Computed values

hexagonal Ca3SeC3 (P-6m2), (11-20) surface, 6.1 Å thick layer by r2SCAN+D3(BJ)-ATM -> calculated E_gap 0.53 eV